Calculated properties

Fe on Ga's site next to O on N's site in wurtzite GaN (P63mc) (charge 0, spin 2, about Cs symmetry) was studied in HSE, where its spin population summed over all Fe atoms equals 3.65 electrons, its spin population summed over all Ga atoms equals 0.06 electrons, its spin population summed over all N atoms equals 0.24 electrons and its spin population summed over all O atoms equals 0.04 electrons.

a wurtzite Al0.67Sc0.33N(0001) film sandwiched between Ti-terminated TiN(111) electrodes under short-circuit conditions (8 cation planes thick, ordered alloy with zigzag chains of the minority cation, rock-salt TiN strained to the film, abrupt single-domain model, Nb replacing the metal in the electrode's first plane at the top interface, P pointing away from the top interface) was studied in PBEsol with a finer k-mesh on r²SCAN+rVV10 geometries (remark: the same calculation in HSE06 missed its lab check; the electrode is strained by up to 5.6%), where its electron SBH at the interface on the tail side of the polarization vector equals 0.55 eV, its Φn (P pointing toward the interface) equals 1.48 eV, its p-type SBH (polarization away from the interface) equals 2.36 eV and its depth of the valence-band maximum below the electrode Fermi level (P toward the interface) equals 1.42 eV.

Within HSE06 ΔSCF, a Ge atom (bonded to 1 N at 1.92 Å and 3 Ge at 2.46 to 2.60 Å; bonded to the added N; 1.9 Å into the Ge from the interface) at a Ge dangling bond (backed by three Ge) with N in place of the Ge (charge 0; 1.2 Å into the Ge from the interface) in a stack of Al2O3-covered Ge(001) (remark: atoms' shifts narrowly missed their lab check; one small model of the interface) is found to have a BE(Ge 2p) − mean BE(Ge 2p inside defect-free Ge) of 0.50 eV.

Within r²SCAN+rVV10//rev-vdW-DF2, the reaction Al(CH3)F2* → Al(CH3)F* + F* on Pt(111) (remark: the same calculation in rev-vdW-DF2 missed its lab check; the top lies below the separated reactants or products) is found to have a transition-state level on the energy profile, with the gas-phase reactant as zero of -0.87 eV.

Within optB88-vdW on rev-vdW-DF2 geometries, an ordered monolayer of the phosphonic acid C6H6F9O3P (R-PO(OH)2 → RPO3H* + ½ H2, R = 1H,1H,2H,2H-perfluorohexyl) on bare Ru(0001) surface (2-molecule cell, 3.17 molecules/nm²) (remark: not checked against measurements; noisy by about 0.05 eV) is found to have a bare-substrate work function of 5.32 eV.

Within B3LYP-D4/C-PCM, the intermediate in the aqueous oxidation of the Ge-Ge bond of Ge(OH)2-Ge on an edge of a ten-atom cage cut from germanium and capped with H, as on a (100) face (a cluster model of germanium) by HO2⁻ (3 further explicit waters, etchant at 1 mol/L, multistep oxidation; at this point: adduct) is found to have an interatomic distance r(Ge-Ge) for the bond to the departing group of 2.464 Å.

Within G0W0@ωB97X-D3(BJ)//ωB97X-D3(BJ), gaseous Co(O2CH) (name: (formato)cobalt) (remark: not checked against measurements) is found to have an ionisation energy of occupied level 7, counted from the highest, degenerate levels grouped of 10.3 eV, an ionisation energy of occupied level 8, counted from the highest, degenerate levels grouped of 11.0 eV, an ionisation energy of occupied level 9, counted from the highest, degenerate levels grouped of 11.2 eV, an ionisation energy of occupied level 10, counted from the highest, degenerate levels grouped of 11.6 eV, an ionisation energy of occupied level 11, counted from the highest, degenerate levels grouped of 11.7 eV and an ionisation energy of occupied level 12, counted from the highest, degenerate levels grouped of 11.8 eV.

The bismuth–vacancy pair (E center) (Va_Ge–Bi_Ge) in diamond-cubic Ge (Fd-3m, no. 227) (ground-state structure at each charge state q) was studied in HSE (remark: the spin is unsure), where its lowest eigenvalue of the elastic dipole tensor in charge state -1, with the Fermi level at the VBM (positive for lattice expansion) equals -3.1 eV, its intermediate principal double-force moment of the defect (elastic dipole, positive = expansive), charge -1, Fermi level at the top of the valence band equals -3.1 eV and its P_max(q = -1, EF = E_VBM), largest eigenvalue of the elastic dipole tensor (positive = expansion) equals -0.4 eV.

Within r²SCAN ΔSCF on r²SCAN+rVV10 geometries, an O atom (in CHO2; bonded to C, and to La of the surface; accepting an H bond from O) of the adsorbed product of the step OH* + HCOOH → O2CH* + H2O on hydroxylated hexagonal La2O3(0001), with 10.0 OH per nm² (coverage 0.83 per nm²) (remark: not checked against measurements; one of several forms of this termination; the surface is metastable, as it has a lower form; the product may have lower forms) is found to have an initial-state term of ΔEB(O 1s) relative to O attached to C in HCOOH gas of -1.00 eV.

the Cu(100) surface bearing a layer of atomic H (10.2 H/nm²) was studied in BEEF-vdW on rescaled rev-vdW-DF2 geometries (remark: the same calculation in rev-vdW-DF2 missed its lab check on pure metals; metastable, as a structure with another adatom moved lies lower), where its E_ads per H atom (reference ½ H2 gas, exothermic < 0) equals 0.14 eV.

the reaction CH3C(CH2)CH3* → CH3C(CH)CH3* + H* on Si-terminated Mo5Si3(110) was studied in optB88-vdW//rev-vdW-DF2 (remark: not checked against measurements), where its reaction energy E_rxn, non-interacting separate adsorbates equals 0.21 eV.

Within PBEsol on r²SCAN geometries, an added Ir atom in a-ZrSiO4 (Fermi level at the middle of the band gap) (remark: not checked against measurements; a learned potential made the glass) is found to have a minimum-energy charge state q of 1 e.

Within HSE, phosphorus at the oxygen position (P_O) in monoclinic Ga2O3 (O sublattice position coordinated by 3 Ga atoms, mean separation 1.91 Å, total spin magnetization 0 μB (charge state +3), 1 μB (charge state +2), metastable state of the +3 defect) (remark: it has rearranged away from the named sites; one charge is never the lowest (negative U)) is found to have a (2+/3+) charge transition level above the VBM of 2.86 eV and a (2+/3+) charge transition level below the CBM of 1.35 eV.

The band of the Si-O stretch of O bonded to Hf and Si (mixed with the Hf-O stretch of O bonded to Hf and Si; one mode per cell) at the reacting site after the step O-HfCl3* + H → O-HfCl2* + HCl (earlier: HfCl4 binds at O-H and loses Cl as HCl) on α-cristobalite SiO2(101) with 4.9 single silanols per nm² (1.6 nm² cell) was studied in r²SCAN+rVV10 (remark: such values missed their lab check in r2SCAN+rVV10; the product may have lower forms), where its harmonic frequency ω equals 1040 cm⁻¹ and its harmonic vibrational frequency upon H-to-D isotopic substitution equals 1044 cm⁻¹.

atomic H adsorbed on Al-terminated RuAl(100) precovered with 14.9 H per nm² (1.07 nm² cell) was studied in rev-vdW-DF2 (remark: this method missed its lab check on clean surfaces), where its E_f [reference species: H2(g)] equals -0.31 eV and its shift in adsorption energy vs. the clean surface (positive if weaker) equals -0.12 eV.

Within r²SCAN, B diffusion along the Σ19 (116)[1-10] symmetric tilt grain boundary in bcc W (remark: this method missed its lab check; may depend on the cell's width) is found to have a boron interstitial migration energy in the [33-1] direction of 3.86 eV.